a bilayer of GaSe-type Ga2SeTe (Te-Ga-Ga-Se from the bottom) on GaSe-type Ga2SeTe (Se-Ga-Ga-Te from the bottom) midway between AbbA BaaB and AbbA CbbC stacking, sites lettered from the bottom, anions in capitals
functional: HSE06-D3(BJ) on r2SCAN+rVV10 geometries
remark: not checked against measurements; sensitive to the layer spacing, which this method didn't relax
energy relative to AbbA BaaB stacking: 32.05 meV per unit cell